Simulation summary

When monoclinic Fe1 S5 Th2 (C2/c, monoclinic) (300 K) is calculated with DFT-r2SCAN, the lattice thermal conductivity (a) is 2.0 W/(m K), the lattice thermal conductivity (b) is 1.6 W/(m K) and the lattice thermal conductivity (c) is 2.2 W/(m K). When FeTiO3 (P1) is calculated with r2SCAN+U and HSE06, the largest longitudinal e is 0.46 C/m², the largest longitudinal d is 2.7 pC/N, the largest shear d is 4.5 pC/N, the size of hydrostatic d is 0.7 pC/N, the largest longitudinal g is 14.9 mV m/N and the largest thickness coupling k2 is 0.4 %. We ran r2SCAN + spin-orbit coupling on electrons in ZnAl2Se2S2 (C2) and found that its Seebeck coefficient at 300 K (doping 1e+18 per cm³) is -346 μV/K, its Seebeck coefficient at 300 K (doping 1e+19 per cm³) is -164 μV/K and its Seebeck coefficient at 300 K (doping 1e+20 per cm³) is -56 μV/K. When Pb2ZrTiO6 (P4mm) is calculated with DFT-r2SCAN, the highest phonon frequency is 857 cm-1, the highest longitudinal phonon frequency at gamma is 808 cm-1, the mean phonon frequency is 292 cm-1, the Debye temperature of the mean phonon frequency is 561 K, the widest phonon gap is 22 cm-1 and the zero point energy is 54.4 meV/atom. When hexagonal Ho1 In1 Pt2 (P6<sub>3</sub>/mmc, hexagonal) is calculated with DFT-r2SCAN, the rms displacement along one axis at 298 K (Ho) is 0.080 Å, the rms displacement along one axis at 298 K (Pt) is 0.083 Å and the rms displacement along one axis at 298 K (In) is 0.088 Å. We ran DFT-r2SCAN on cubic Ag1 Cr4 Ga1 Se8 (F-43m, cubic) and found that its vibrational free energy (50 K) is 32 meV/atom, its vibrational free energy (100 K) is 28 meV/atom, its vibrational free energy (200 K) is 10 meV/atom, its vibrational free energy (298 K) is -19 meV/atom, its vibrational free energy (600 K) is -151 meV/atom and its vibrational free energy (1000 K) is -386 meV/atom. When rock-salt CeO is calculated with r2SCAN+U, the nearest neighbours (Ce–O) is 2.53 Å. When Ca2PtGaO6 (P21/c) is calculated with DFT-r2SCAN, the rms displacement along one axis at 298 K (Ca) is 0.080 Å, the rms displacement along one axis at 298 K (Pt) is 0.051 Å, the rms displacement along one axis at 298 K (Ga) is 0.063 Å and the rms displacement along one axis at 298 K (O) is 0.079 Å.